Simulation summary

Calculations on orthorhombic SnNa2Cs3P3 (Cmce, no. 64) with r2SCAN+rVV10 yield a shortest Sn–P distance of 2.54 Å, a shortest Na–P distance of 2.89 Å, a shortest Cs–P distance of 3.54 Å and a shortest Cs–Na distance of 3.59 Å. With r2SCAN+rVV10, we obtain for triclinic C6H24N4O8 (P-1, no. 2) a shortest H–O distance of 0.98 Å, a shortest H–N distance of 1.02 Å, a shortest C–H distance of 1.09 Å and a shortest C–N distance of 1.47 Å. With r2SCAN, we obtain for Mg2Ir2Si (P4/mbm) a shortest Ir–Si distance of 2.33 Å and a shortest Mg–Ir distance of 2.71 Å. Calculations on Mg14GaAl (Amm2) with r2SCAN yield a shortest Mg–Ga distance of 3.01 Å, a shortest Mg–Al distance of 3.02 Å and a NN Mg–Mg separation of 3.05 Å. With r2SCAN+rVV10, we obtain for monoclinic C10H8Cl2O3 (Cc, no. 9) a shortest H–O distance of 1.00 Å, a shortest C–H distance of 1.08 Å, a shortest C–O distance of 1.24 Å, a NN C–C separation of 1.37 Å and a shortest C–Cl distance of 1.73 Å. Calculations on triclinic W6LiCCl18 (P1, no. 1) with r2SCAN+U yield a shortest W–C distance of 2.22 Å, a shortest W–Cl distance of 2.38 Å and a shortest Li–Cl distance of 2.54 Å. Calculations on tetragonal HfBaSeS2 (P4/mmm, no. 123) with r2SCAN+rVV10 yield a shortest Hf–S distance of 2.48 Å, a shortest Hf–Se distance of 2.62 Å and a shortest Ba–Se distance of 3.51 Å. With r2SCAN+rVV10, we obtain for monoclinic PmCeRb2Se4 (P2/m, no. 10) a shortest Pm–Se distance of 2.96 Å, a shortest Ce–Se distance of 2.99 Å and a shortest Rb–Se distance of 3.42 Å.